Calculated properties

* isolated system of one neutral hydrogen atom and one neutral antimony atom, lowest potential curve found, separated-atom asymptote set to zero: scalar-relativistic ωB97M-V (remark: not checked against measurements) interaction energy (0.05 Å apart) 9520.5 eV, interaction energy (0.07 Å apart) 5943.0 eV, interaction energy (0.1 Å apart) 3451.0 eV, interaction energy (0.125 Å apart) 2385.8 eV, interaction energy (0.15 Å apart) 1740.0 eV, interaction energy (0.2 Å apart) 1037.6 eV
* isolated system of one neutral chromium atom and one neutral osmium atom, lowest potential curve found, separated-atom asymptote set to zero: scalar-relativistic CCSD(T) (remark: not checked against measurements; lacks spin-orbit coupling, which matters here) interaction energy (1 Å apart) 128.2 eV, interaction energy (1.1 Å apart) 74.97 eV, interaction energy (1.2 Å apart) 42.53 eV, interaction energy (1.3 Å apart) 23.06 eV, interaction energy (1.8 Å apart) -1.162 eV, interaction energy (2 Å apart) -1.764 eV